First-principles data

Ga2O3 in the amorphous state, one Ar atom by transition-state theory on PBE0-D3(BJ) on r²SCAN+rVV10 geometries (remark: not checked against measurements; a learned potential made the glass; uncertain by an order of magnitude or more; a real film may be far more permeable; in some cells a lower path may be missing, or the top is approximate, as no saddle converged, or one of the path's saddles is unconfirmed, so the barrier may be too low, or what the saddle joins is unconfirmed) -> log10 of the permeability in mol/(m s Pa) (dilute gas, 25 °C, median over 5 cells) -86.3, log10 of the permeability in mol/(m s Pa) (dilute gas, 200 °C, median over 5 cells) -59.7, log10 of the permeability in mol/(m s Pa) (dilute gas, 400 °C, median over 5 cells) -46.2